First-principles data

At the ωB97M-V//ωB97X-D3(BJ) level, gaseous TiHCl2 (name: dichlorohydridotitanium) shows a Ti 3d share of the extra electron's orbital in the relaxed anion of 92 %, a share of the extra electron's orbital in the relaxed anion that lies outside the free atoms' occupied shells of 5 % and a root-mean-square radius of the extra electron's orbital in the relaxed anion of 1.1 Å.

At the r²SCAN+rVV10 level, a rearranged form of bare C54-TiSi2(001), after adsorbing 11.5 H per nm² (1.57 nm² slab cell) (remark: a rebuilt layer, which a real surface needn't reach) shows a number of broken back bonds in the cell of 17.

At the transition-state theory on r²SCAN+rVV10 level, the reaction O-H* + HfCpCl3 → O-HfCl3* + CpH (HfCpCl3 = trichloro(cyclopentadienyl)hafnium) at a full inhibitor layer of (dimethylamino)trimethylsilane (bound by SiMe3(NMe2) + H* → SiC3H9* + C2H7N; 2.5 per nm²) on amorphous HfO2 with 6.7 OH per nm² (1.19 nm² cell, gas at 10 Pa) (remark: not checked against measurements; one patch of a glass that a learned potential made; with estimated vibrations) shows a log10 of the net rate per site in s⁻¹, ignoring competing reactions (150 °C) of -12.4, a log10 of the net rate per site in s⁻¹, ignoring competing reactions (250 °C) of -10.4 and a log10 of the net rate per site in s⁻¹, ignoring competing reactions (350 °C) of -9.0.

At the a collision-limit estimate on r²SCAN-D4//PBE0-D3(BJ) level, the gas-phase reaction Sn(NH2)3(NMe2) → Sn(NH2)2(NMe2) + NH2 (remark: not checked against measurements) shows a log10 of an upper bound on the high-pressure rate constant in s⁻¹ (200 °C) of -10.0, a log10 of an upper bound on the high-pressure rate constant in s⁻¹ (300 °C) of -5.0 and a log10 of an upper bound on the high-pressure rate constant in s⁻¹ (400 °C) of -1.5.

At the ωB97M-V//ωB97X-D3(BJ) level, F atom elimination upon electron attachment to isolated TaF5(OH2) yielding TaF4(OH2)⁻ as fragments held weakly together (remark: not checked against measurements) shows a thermochemical threshold energy at 0 K of 4.51 eV.

According to r2SCAN meta-GGA, an In atom (neighbours O at 2.06, 2.08, 2.13, 2.20 and 2.28 Å; nearest metal Zn at 3.10 Å; 2.53 Å from the defect) at interstitial H (charge +1; as a hydroxyl; nearest metals In at 2.5 Å, Zn at 2.7 Å, In at 2.8 Å, Ga at 2.9 Å and In at 3.1 Å) in amorphous 2:1:2 indium-gallium-zinc oxide (remark: not checked against measurements; a learned potential made the glass; without the cell's charged background, about 0.2 eV higher per unit of positive charge; with the core hole its sign may differ) has an initial-state In 1s binding-energy shift (relative to its element's mean in the defect-free film) of 0.40 eV and an initial-state In 1s binding-energy shift (relative to the same atom without the defect) of 0.19 eV.

At the RPBE level, O solute at the (20-21)[1-210] symmetrical tilt grain boundary in hcp Ru (one solute per 0.72 nm² of boundary area) (remark: the same calculation in r2SCAN missed its lab check) shows a segregation energy from an interstitial site in bulk Ru (negative if bound) (most stable site) of -1.06 eV.

At the HSE06 hybrid DFT level, interstitial H near the interface of nitrided SiO2 on 4H-SiC(11-20) (1.5 Å into the amorphous SiO2 from interface 2, bonded to 1 N at charge +1, bonded to 1 Si at charge -1, Fermi level at the VBM of 4H-SiC, against H2 molecules) (remark: one site in one model; not checked against measurements) shows a formation energy (charge -1) of 3.70 eV.

At the r2SCAN meta-GGA level, a defect pair of C substituting for O and a H interstitial in hafnium zirconate (Pc) (ferroelectric orthorhombic phase with alternating (001) planes of Hf and Zr, q = +1, at the O site neighboring 2 Zr at 2.04–2.16 Å and 1 Hf at 2.13 Å) (remark: such values missed their lab check) shows an initial-state O 1s binding-energy shift from the perfect crystal (one atom 2.9 Å from the defect's centre, the higher in value of 2 sorts there) of 0.27 eV, an initial-state O 1s binding-energy shift from the perfect crystal (one atom 3.2 Å from the defect's centre) of 0.08 eV, an initial-state O 1s binding-energy shift from the perfect crystal (one atom 3.8 Å from the defect's centre) of 0.30 eV, an initial-state O 1s binding-energy shift from the perfect crystal (one atom 4.4 Å from the defect's centre) of 0.32 eV and an initial-state O 1s binding-energy shift from the perfect crystal (one atom 4.6 Å from the defect's centre) of 0.40 eV.

According to ωB97M-V//ωB97X-D3(BJ), the gas-phase dissociation BiH3 → BiH2 + H (remark: not checked against measurements) has a bond dissociation energy at 0 K of 2.47 eV.

At the r²SCAN-D4//ωB97X-D3(BJ) level, gaseous WF4(OH) (name: tetrafluoro(hydroxo)tungsten) (remark: not checked against measurements; a ground state's spin is unsure) shows an adiabatic electron affinity of 1.55 eV and an anion vertical detachment energy of 2.23 eV.

According to HSE06 on r²SCAN geometries, an O atom (bonded to 1 In, 1 Ga and 2 Zn; 3.00 Å from the defect) at interstitial H (charge -1; as a hydroxyl; nearest metals Zn at 2.4 Å, Zn at 2.6 Å, In at 2.8 Å, Zn at 3.2 Å and In at 3.3 Å) in reduced-density amorphous InGaZnO4 (ρ = 5.53 g cm⁻³) (remark: such values missed their lab check; a learned potential made the glass; metals trap two of the electrons, and in HSE06 such forms are almost never as stable as charge +1) has a quadrupole coupling C_Q of ¹⁷O of 2.52 MHz.

According to rev-vdW-DF2, the step NH3* + F* → NH2* + HF* on Mo(110) with a preadsorbed F coverage of 7.1 nm⁻² (slab cell with a surface area of 1.12 nm²) (remark: this method missed its lab check on clean surfaces' barriers; the layer rearranges into a higher form than its reference, and a lower one may exist) has an activation barrier from the separately adsorbed reactants of 0.95 eV and an energy of the transition state less that on the clean surface, both relative to the gas of 0.31 eV.

According to RPBE//rev-vdW-DF2, the breakup of surface-bound CCHCHCHC into adsorbed CHCHCHC and a C adatom on the aluminum-terminated (110) face of gamma-phase TiAl (remark: not checked against measurements) has a reaction energy (each species adsorbed separately) of 0.35 eV.

According to PBE0-D3(BJ)//ωB97X-D3(BJ), the gas-phase dissociative ionization e⁻ + GaMe3(PMe3) → GaMe2(PMe3) + CH3⁺ + 2 e⁻ (remark: not checked against measurements) has a thermochemical threshold energy at 0 K of 13.12 eV.

At the r²SCAN+rVV10 level, substrate-free 1L 2H-WS2 containing an intralayer Fe interstitial (remark: the same atoms are lower as another defect; one charge is never the lowest in HSE06 (negative U); such values missed their lab check) shows a transition level above valence band (+1/0) of 0.89 eV, a transition level below conduction band (+1/0) of 1.08 eV, a transition level relative to the vacuum level (+1/0) of -5.06 eV, a transition level above valence band (0/-1) of 1.34 eV, a transition level below conduction band (0/-1) of 0.63 eV and a transition level relative to the vacuum level (0/-1) of -4.61 eV.